Simulation summary

| crystal | space group | system | theory | remark | result |
|---|---|---|---|---|---|
| La3RhSe2 | I4/mmm | (100) surface, 8.5 Å film | r²SCAN | doubtful | density of electronic states g(E) within roughly 0.2 eV on either side of the Fermi level 0.645 states/eV per atom |
| orthorhombic FeCoNi3 intermetallic | #63 | (001) facet, 13.9 Å film | LDA | - | density of electronic states g(E) within roughly 0.2 eV on either side of the Fermi level 1.042 states/eV per atom; spin polarization P close to the Fermi level -64.93 %; maximum spin magnetic moment on a single atom 3.024 μ_B |
| monoclinic copper niobium selenide (CuNb2Se6) | #12 | isolated sheet, 2 layers | SCAN+rVV10 | - | density of electronic states g(E) within roughly 0.2 eV on either side of the Fermi level 0.377 states/eV per atom |
| Heusler HfPd2Sn | Fm-3m | (110) surface, 9.2 Å film | optB88-vdW | - | density of electronic states g(E) within roughly 0.2 eV on either side of the Fermi level 0.606 states/eV per atom |
| orthorhombic Ag2CuSn intermetallic | #59 | (100) facet, 4.6 Å film | PBEsol | doubtful | density of electronic states g(E) within roughly 0.2 eV on either side of the Fermi level 0.496 states/eV per atom |
| tetragonal NbPdGa intermetallic | #107 | (110) facet, 6.1 Å film | HSE06 | - | density of electronic states g(E) within roughly 0.2 eV on either side of the Fermi level 0.341 states/eV per atom |
| hexagonal scandium vanadium boride (ScVB4) | #191 | (11-20) facet, 4.5 Å film | HSE12 | - | density of electronic states g(E) within roughly 0.2 eV on either side of the Fermi level 0.272 states/eV per atom |
| rhombohedral Pt3Cu2 intermetallic | #166 | (0001) facet, 10.8 Å film | LDA | - | density of electronic states g(E) within roughly 0.2 eV on either side of the Fermi level 1.000 states/eV per atom |